Calculated properties

| formula | space group | case | functional | remark | result |
|---|---|---|---|---|---|
| hexagonal Br2HLa | P63/mmc | 2D sheet, 1 layer thick | HSE06+D3 | doubtful: two programs disagree under rev-vdW-DF2 | computed direct band gap 5.362 eV |
| TiPt4S4Se6 | P3m1 | neutral Ti interstitial, 45-atom cell | r²SCAN+D3(BJ) | - | near-Fermi-level density of states (DOS, window half-width ≈ 0.4 eV) 0.331 states/eV per atom |
| tetragonal LiNbO12Sr4Ta2 | I4/mmm | - | vdW-DF-C09 | doubtful: it includes the strain energy of another functional's geometry | ΔE_mix vs. Im-3m LiSr4Ta3O12 and Im-3m LiSr4Nb3O12 -0.154 meV per atom |
| orthorhombic Rh2W(010) slab | Pnma | d_slab = 4.3 Å | DFT (PBEsol) | - | near-Fermi-level density of states (DOS, window half-width ≈ 0.2 eV) 1.164 states/eV per atom |